formula, space group, case, functional, ionization energy [eV]
CoCl3, P-31m, "free-standing 2D crystal, 1 ML", HISS, 8.89